an O vacancy with added NH near the interface of amorphous SiO2 on amorphous InGaZnO4, 1.2 Å into the amorphous InGaZnO4 from interface 2 by r2SCAN meta-GGA (remark: one site in one model; includes a wider rearrangement of the stack; a lower structure may be missing; not checked against measurements) -> NH binding energy E_b (free-radical reference, E_F at the a-InGaZnO4 VBM, positive = bound) 2.24 eV, energy released on attaching a gas-phase NH radical with E_F midway between the VBM and CBM of amorphous InGaZnO4 3.75 eV